Simulation summary

Within HSE06, BaMnGa2Ge (space group P4/mmm) (+2.4% biaxial strain in the (100) plane) is found to have an average volume per atom of 21.4 Å³/atom.
LaZnSi (space group P4/nmm) was studied in optB88-vdW, where its average volume per atom equals 23.1 Å³/atom.
CaC$_2$N$_2$Se$_2$ (space group C2/c) was studied in PBEsol+D3(BJ), where its average volume per atom equals 17.3 Å³/atom.
Within r²SCAN+D3(BJ), Ga$_4$SSe$_3$Te$_2$ (space group R3m) is found to have an average volume per atom of 23.0 Å³/atom.
Within PET-OMat-S (machine-learned potential), PtCr$_5$ (space group Cmmm) is found to have an average volume per atom of 12.9 Å³/atom.
Ni$_2$CoFe (space group P4/mmm) (under biaxial strain of +1% in the (001) plane) was studied in OFR2, where its average volume per atom equals 10.7 Å³/atom.
Within r²SCAN+rVV10, RuNb$_2$ (space group Fmmm) is found to have an average volume per atom of 16.4 Å³/atom.
KMnO2 (space group P2/c) was studied in PBEsol, where its average volume per atom equals 12.9 Å³/atom.
Within r2SCAN, half-Heusler BiMgCu (space group F$\bar{4}$3m) is found to have an average volume per atom of 21.4 Å³/atom.
ScCuSi (space group P63/mmc) (-0.8% biaxial strain in the (0001) plane) was studied in rSCAN, where its average volume per atom equals 15.8 Å³/atom.
ordered Cd$_{0.2}$Hg$_{0.8}$Se (space group Imm2) was studied in PBEsol, where its average volume per atom equals 28.7 Å³/atom.
NbInTlCsTe$_4$ (space group I222) was studied in AM05, where its average volume per atom equals 39.2 Å³/atom.